At the LDA level, LiScO2 (P-6m2) shows an average volume per atom of 11 Å³ per atom.